DFT results

HSE06 hybrid DFT run on CuRh2Nb (space group Fm-3m) finished: formation energy = -0.54 eV per atom
HSE06 hybrid DFT run on GaCo2Y3 (space group P4/mmm), biaxially strained by -0.75% in the (001) plane finished: lowest optical phonon at the zone centre (negative if imaginary) = 85.64 cm⁻¹
DFT (PBEsol) run on Mg2Hg4Se5S (space group Cm) (remark: doubtful: the gap is so narrow that the bands may be inverted) finished: hole mass (harmonic mean over directions) = 0.115 m_e
DFT (PBEsol) run on Sc2LaNi (space group P4mm) finished: density of states within about 0.2 eV of the Fermi level = 1.511 states/eV per atom, mean Fermi velocity = 2.025 10⁵ m/s, shear modulus (Hill average) = 19.83 GPa, Young's modulus (Hill average) = 53.60 GPa, elastic constant C11 = 100.0 GPa, elastic constant C12 = 36.36 GPa
DFT (PBEsol) run on Hf2V2CN3 (space group Cmmm) (remark: without LO-TO splitting) finished: highest zone-center phonon frequency = 750 cm⁻¹
r2SCAN meta-GGA run on WMo3Ti2C3 (space group P3m1) finished: volume = 12.5 Å³ per atom
r2SCAN meta-GGA run on BiPdOs (space group F-43m) finished: density = 13.84 g/cm³, mean distance to the nearest neighbour = 2.701 Å, lattice constant a = 6.237 Å, mean distance from the Bi site to its 8 nearest neighbours = 2.701 Å
SevenNet-l3i5+D3(BJ) (machine-learned potential) run on B2PSb (space group R3m), -1% strain applied along the [11-20] axis finished: energy relative to the unstrained cell = 0.787 meV/atom, uniaxial stress, positive in tension = -1.797 GPa
DFT (PBEsol) run on AlYO2S (space group P4mm), lattice parameters set to BiAlO2S values (remark: without LO-TO splitting) finished: highest zone-center phonon frequency = 566 cm⁻¹
DFT-LDA run on RbKCd2Cl4Br2 (space group I4/mmm) (remark: doubtful: the cell and its end members may not have kept one structure) finished: energy of mixing from KCdCl2Br and RbCdCl2Br in the P4/mmm structure = 0.114 meV/atom
r2SCAN meta-GGA run on HfPbSi2O8 (space group I-4m2) finished: hole mass (harmonic mean over directions) = 2.393 m_e
DFT-LDA run on ZrHfCN (space group P4/mmm) finished: elastic constant C13 = 109.5 GPa, elastic constant C33 = 622.8 GPa, elastic constant C44 = 175.7 GPa, Poisson's ratio (Hill average) = 0.208, longitudinal speed of sound in a polycrystal = 7.250 km/s, transverse speed of sound in a polycrystal = 4.404 km/s
DFT (PBEsol) run on Ca2BaF6 (space group Immm) finished: shear modulus (Hill average) = 30.20 GPa, Young's modulus (Hill average) = 79.89 GPa, Poisson's ratio (Hill average) = 0.323, longitudinal speed of sound in a polycrystal = 5.358 km/s, transverse speed of sound in a polycrystal = 2.741 km/s
HSE06 hybrid DFT run on InRh2Fe (space group P4/mmm), -3% strain applied along the [100] axis finished: computed band gap = 0.00 eV
vdW-DF3-opt1 run on In3GaPAs3 (space group Cm) (remark: doubtful: it includes the strain energy of another functional's geometry) finished: formation energy = -0.21 eV per atom
DFT (PBEsol) run on Y2La3Mg (space group P4/mmm) (remark: without LO-TO splitting) finished: highest zone-center phonon frequency = 198 cm⁻¹
DFT (PBEsol) run on HgSbOSe (space group C2) finished: mean electron effective mass = 0.32 electron masses
MACE-MPA-0 (machine-learned potential) run on AuNiTi2 (space group P4mm), biaxially strained by -1.2% in the (100) plane finished: lowest optical phonon at the zone centre (negative if imaginary) = 114.7 cm⁻¹
MACE-MPA-0 (machine-learned potential) run on BaSr2MgTe4 (space group P2/m) finished: volume = 36.8 Å³ per atom
PET-OMAD-S+D3(BJ) (machine-learned potential) run on Au3CuI4 (space group P-43m) finished: bulk modulus = 55 GPa
WC run on Mo2HfN2 (space group Immm), lattice parameters set to HfTi2N2 values finished: computed band gap = 0.00 eV
HSE06 hybrid DFT run on CdPd5 (space group P2/m) finished: computed band gap = 0.00 eV
SCAN run on Mg2PtPd (space group P4/mmm) finished: volume = 15.1 Å³ per atom
GLLB-SC run on GaAl5As6 (space group C222), on the lattice of GaAl5P6 finished: computed smallest direct gap = 2.181 eV